vdW-DF-cx gives Ba8AuAg3 (space group R-3m) a DOS near E<sub>F</sub> (about ±0.4 eV) of 1.060 states/eV per atom.